DFT results

hcp Cd (space group P6$_{3}$/mmc)
functional: revPBE
DOS within ~0.2 eV of E$_{F}$: 0.361 states/eV per atom

ZrPt$_{3}$Si$_{3}$Ge (space group Pm), at 12 GPa
functional: GGA-PBEsol
DOS within ~0.2 eV of E$_{F}$: 0.383 states/eV per atom